Simulation summary

We ran r2SCAN on CuMn3Ti4 [#47] and found that its Cu local moment is -0.05 μ_B.

We ran r2SCAN on Ba4AgSn [C2/c] and found that its Ag local moment is 0.08 μ_B.

When RuNi5Cr2 [#71] is calculated with r2SCAN, the Ru local moment is 1.27 μ_B.

When FeCaF4 [#15] is calculated with r²SCAN+U, the Fe local moment is 3.45 μ_B.

When Pu3TeBr7 [P3m1] is calculated with r²SCAN+rVV10, the Pu local moment is 4.82 μ_B and the Te local moment is -0.12 μ_B.

When NiAuF6 [R-3] is calculated with r²SCAN+U, the Ni local moment is 1.66 μ_B and the Au local moment is -0.37 μ_B.

We ran r²SCAN+rVV10 on C15H14BrCuN3O2 [#2] and found that its Cu local moment is 0.62 μ_B and its Br local moment is 0.04 μ_B.

When UGa2BaCl8 [#47] is calculated with r²SCAN+rVV10, the U local moment is 1.91 μ_B.